{"formula": "a Ga dangling bond (backed by three N) near the interface of SiO2 on the polar faces of Al0.25Ga0.75N", "case": "0.6 Å into the Al0.25Ga0.75N from interface 1, the metal face, (0001), of Al0.25Ga0.75N against SiO2, total charge 0, reaction: among the atoms of Ga• + NH3, a step that breaks N-H and forms Ga-H", "xc": "DFT-r2SCAN", "remark": "one path at one site in one model; a more direct path may be much lower; only H's modes are counted, with one too many at the saddle; not checked against measurements", "ΔE_ZPE‡ (forward, H) [eV]": -0.180, "zero-point energy of the transition state minus that of the reactant state, with deuterium [eV]": -0.127, "change in reverse barrier height due to zero-point energy, H case [eV]": -0.040, "ΔZPE‡_rev (D) [eV]": -0.029, "ZPE correction to the reaction energy (H) [eV]": -0.139, "reaction-energy shift from zero-point motion for ²H [eV]": -0.098}